Calculated properties

Si0.5Ge0.5(100), dimers OH-terminated on Si and H-terminated on Ge, alternating sides along the row, band of the Ge-H stretch of GeH bonded to three Si (one mode per cell) at the reacting site after the step O-H* + HfCl4 → O-HfCl3* + HCl, 1.2 nm² per periodic cell | r2SCAN+rVV10 (remark: one random arrangement of the alloy; the product may have lower forms) | mean length of the bonds involved in the stretch 1.537 Å | axial component of the bond's Cartesian interatomic force constant 15.3 eV/Å²
a-InGaZnO4 (cooling rate 3 K/ps), 10 O atoms (those within 4 Å of the defect) at an O vacancy (charge +2; the missing O was bonded to 2 In, 1 Ga and 1 Zn; nearest metals Zn at 2.3 Å, Ga at 2.3 Å, In at 2.4 Å, In at 2.4 Å and Zn at 3.7 Å) | r²SCAN (remark: not checked against measurements; a learned potential made the glass; without the cell's charged background, about 0.2 eV higher per unit of positive charge) | site-averaged initial-state O 1s CLBE shift relative to the same sites without the defect 0.27 eV
CH2CHCH2* dissociation to CH2CCH2* + H* on the (111) face of Si-terminated NiSi2 carrying 5.2 CH3 per nm², slab cell with a surface area of 1.15 nm² | harmonic transition-state theory on rev-vdW-DF2 (remark: this method missed its lab check on clean surfaces' barriers) | log10 k_fwd (s⁻¹) at 200 °C -0.4 | log10 k_fwd (s⁻¹) at 300 °C 1.8 | log10 k_fwd (s⁻¹) at 400 °C 3.3 | log₁₀(k_−1/s⁻¹), reverse step, per site with θ = 1 for each reacting adsorbate, T = 300 °C 4.5
amorphous Ga-Zn oxide (Ga:Zn = 5:1), Zn atom (bonded to 4 O; 3.89 Å from the defect) at an O vacancy holding one H (charge -1; as H on metal; the missing O was bonded to 2 Ga and 1 Zn; nearest metals Ga at 1.4 Å, Ga at 1.8 Å, Zn at 2.8 Å, Ga at 3.2 Å and Ga at 3.3 Å) | HSE06 on r2SCAN geometries (remark: such values missed their lab check; a learned potential made the glass; metals trap two of the electrons) | ⁶⁷Zn C_Q 40.1 MHz
α-quartz SiO2 (No. 154), pair made of Sn on the Si site and interstitial Cu, charge 0, spin 1/2, about C1 symmetry, nucleus: O with 1 Si at 1.60 Å and 1 Sn at 1.96 Å, 1.96 Å from the atom with the most spin | r2SCAN on HSE06 geometries (remark: this charge is never the stable one) | quadrupolar coupling constant χ of oxygen-17 -4.08 MHz | atomic spin population (Voronoi partitioning) 0.100 electrons
antipolar orthorhombic (Pbca) ZrO2 with Ge on 3.12% of the cation sites and Ti on 3.12% of the cation sites, stress-free, one quasi-random Zr30GeTiO64 cell | r2SCAN+rVV10 | average AIM (Bader) charge of Ge 2.49 e | average AIM (Bader) charge of Zr 2.69 e | average AIM (Bader) charge of Ti 2.35 e | average AIM (Bader) charge of O -1.34 e
wurtzite AlN (P63mc), Zn on Al's site next to interstitial H, charge -1, spin 1/2, about Cs symmetry, nucleus: N with 4 Al at 1.88 to 1.91 Å, 2.33 Å from the atom with the most spin | HSE06 (remark: this charge is never the stable one) | ¹⁴N principal hyperfine coupling constant (smallest in magnitude) 5.67 MHz | ¹⁴N HFC principal value Aii (second largest in magnitude) 5.73 MHz | largest-magnitude principal component of the nitrogen-14 hyperfine interaction 14.5 MHz | core-polarization contribution to the ¹⁴N isotropic hyperfine coupling constant -2.58 MHz
O vacancy with 2 added F atoms near the amorphous HfO2/amorphous InGaZnO4 interface, 5.7 Å from interface 1 on the amorphous HfO2 side | HSE06 (remark: one site in one model; a lower structure may be missing; not checked against measurements) | binding energy relative to 2 separated F interstitials 5.5 Å deep in amorphous HfO2 (positive for binding), with the Fermi level at the a-InGaZnO4 midgap 1.45 eV | binding energy (positive if bound) relative to 2 separate atoms of interstitial F 5.5 Å into the amorphous HfO2, Fermi level at the CBM of amorphous InGaZnO4 1.45 eV